With DFT-HSE06, we obtain for Ni2PtPdCs4H12 (C2/m, No. 12) (remark: doubtful: it includes the strain energy of another functional's geometry) a formation enthalpy of -0.24 eV per atom.
Calculations on the (100) facet of beta-PtO2 (6.7 Å film) with mTASK (remark: doubtful) yield a vacuum work function of 6.48 eV.
With DFT-r2SCAN, we obtain for the (010) surface of Ga2Al2NP3 (Cm) (5.5 Å film) a calculated energy band gap of 0.89 eV.
Calculations on a neutral B interstitial in Ca2Ir3PdGe4 (P-4m2) (30-atom cell) with DFT-r2SCAN yield a maximum host-atom displacement Δr_max of 0.549 Å.
With DFT-r2SCAN, we obtain for the (110) facet of CdMg2N2 (I4/mmm, No. 139) (8.8 Å film) a calculated smallest valence-to-conduction band gap at the same k-point of 0.861 eV.
With TM, we obtain for a neutral B interstitial defect in Cu13Au3 (Amm2, No. 38) (32-atom cell, Au-rich) (remark: doubtful: it includes the strain energy of another functional's geometry) an E_f of 1.51 eV.
Calculations on a neutral missing La atom (next to 1 Sb, 3 Se and 2 Sn) in SnLa4SbSe2 (P2/m, No. 10) (32-atom cell) with DFT-HSE06 yield a density of states within about 0.4 eV of the Fermi energy of 0.269 states/eV per atom.
With vdW-DF-C09, we obtain for Li4Pt3Si (R32) a density of states within about 0.4 eV of the Fermi energy of 0.255 states/eV per atom.
Calculations on Rh4Co4Hg4Al3Ga (P-43m) with DFT-PBEsol yield a net magnetic moment μ of 0.05 μB/atom.
Calculations on Cr8Mo (I4/mmm, No. 139) with DFT-r2SCAN yield a volume per atom of 11.8 Å³/atom.
Calculations on a neutral missing Ba atom (13-fold site) in Ba2S (P4/nmm, No. 129) (24-atom cell) with DFT-PBEsol yield a density of states within about 0.4 eV of the Fermi energy of 0.868 states/eV per atom.
With DFT-HSE06, we obtain for the (010) facet of Bi2NbCaO8 (Cmmm, No. 65) (3.6 Å film) (remark: doubtful: it includes the strain energy of another functional's geometry) a surface energy per unit area of 1.08 J m-2.
With DFT-PBEsol, we obtain for CaCs2Cl2I2 (I4/mmm, No. 139) (remark: without LO-TO splitting) a highest optical phonon frequency at Γ of 244 cm-1.
Calculations on the (11-20) surface of Cd5S4Se (R-3m) (5.8 Å film) with DFT-PBEsol yield a density of states within about 0.2 eV of the Fermi energy of 0.322 states/eV per atom.
With DFT-HSE06, we obtain for the (100) surface of Rb2KOCl (Cmcm) (4.1 Å film) a conduction band minimum below the vacuum level of 0.79 eV.
Calculations on W substituting for Zr in MgSc2Zr (P4/mmm) (1 in 8) with DFT-r2SCAN yield a density of states within about 0.4 eV of the Fermi energy of 0.986 states/eV per atom.